{"compound": "Ir2Si3", "space_group": "Cmc2_1", "method": "DFT-r2SCAN", "E_form [eV per atom]": -0.50}
{"compound": "MoOBr2", "space_group": "P42/mcm", "method": "r2SCAN+U+rVV10", "E_form [eV per atom]": -1.17}
{"compound": "Ba2LuO5", "space_group": "P-1", "method": "DFT-r2SCAN", "E_form [eV per atom]": -2.65}
{"compound": "HfZrSn2O6", "space_group": "P21/c", "method": "r2SCAN+rVV10", "E_form [eV per atom]": -2.85}
{"compound": "Fe3Co3Rh2", "space_group": "Cm", "method": "DFT-r2SCAN", "E_form [eV per atom]": -0.10}
{"compound": "MnFe2Co", "space_group": "I4/mmm", "method": "DFT-r2SCAN", "E_form [eV per atom]": 0.04}
{"compound": "AgPtAuO2", "space_group": "P-3m1", "method": "DFT-r2SCAN", "E_form [eV per atom]": -0.34}
{"compound": "Pt2In2Te5", "space_group": "P-3", "method": "r2SCAN+rVV10", "E_form [eV per atom]": -0.42}
{"compound": "Li4NbO5", "space_group": "P-1", "method": "DFT-HSE06", "E_form [eV per atom]": -2.18}
{"compound": "InTi3N3", "space_group": "P4/mmm", "method": "DFT-r2SCAN", "E_form [eV per atom]": -1.45}
{"compound": "NiHfSe4", "space_group": "P21/m", "method": "r2SCAN+rVV10", "E_form [eV per atom]": -0.83}
{"compound": "Ti2MnCo", "space_group": "Fm-3m", "method": "DFT-r2SCAN", "E_form [eV per atom]": -0.27}
{"compound": "Ti2Ni3As4", "space_group": "Pm", "method": "r2SCAN+rVV10", "E_form [eV per atom]": -0.66}
{"compound": "Al3BC3", "space_group": "Pnma", "method": "DFT-r2SCAN", "E_form [eV per atom]": -0.22}
{"compound": "MnP-type iron arsenide", "method": "DFT-r2SCAN", "E_form [eV per atom]": -0.10, "lab value": "formation enthalpy -43.51 kJ/mol, or -0.2255 eV/atom (westerveldite, 298.15 K)"}
{"compound": "Au2RuO5", "space_group": "Pbam", "method": "DFT-r2SCAN", "E_form [eV per atom]": -0.48}